Calculated properties

r2SCAN meta-GGA gives rhombohedral Ag$_{16}$O$_{48}$ReTa$_{15}$(010) surface (No. 148) (remark: may be polar) an E$_{surf}$ of 1.2 J/m2.
r2SCAN meta-GGA predicts that the (021) surface of Zr3Sn4Sb2 (C2) has an E$_{surf}$ of 1.0 J/m2.